Simulation summary

AlSiCN (P3m1) was studied in r2SCAN, where its formation enthalpy equals -0.93 eV per atom. Within r2SCAN, LaZnPO (P4/nmm) is found to have an elastic shear modulus of 45 GPa and an E-modulus of 113 GPa.